r²SCAN run on Zn4SSe3 [Cc] finished: total energy minus that of the Cm configuration in which 42% of pairs are unlike = -0.018 meV/atom
r²SCAN run on monoclinic CSi3 [Pm, no. 6] finished: density of electronic states g(E) within roughly 0.4 eV on either side of the Fermi level = 0.156 states/eV per atom
rigid-ion Morse (force field) run on tetragonal perovskite SrZrO3, -1.6% uniaxial strain along [001] finished: energy relative to the unstrained structure = 4.472 meV/atom, σ (uniaxial, tension positive) = -6.551 GPa
GGA-PBE run on orthorhombic CaCo2CO [Fmmm, no. 69], at 8 GPa finished: density of electronic states g(E) within roughly 0.2 eV on either side of the Fermi level = 0.493 states/eV per atom
WC run on monoclinic TiWAl6 [C2/m, no. 12], +3% uniaxial strain along [010] finished: density of electronic states g(E) within roughly 0.2 eV on either side of the Fermi level = 0.379 states/eV per atom
SevenNet-l3i5 (machine-learned potential) run on monoclinic HfNb2C3 [C2/m, no. 12] finished: incompressibility = 276 GPa
GGA-PBE run on cubic LiMn2Te4 [Fd-3m, no. 227], spins ferromagnetic (remark: doubtful: the average over energy may be far from the value at the Fermi level itself, and can even change the other way) finished: spin polarization near the Fermi level = 53.22 %
PET-OMAD-S (machine-learned potential) run on Li2GeMoO6 [R-3], at 2 GPa finished: mean atomic volume = 9.4 Å3/atom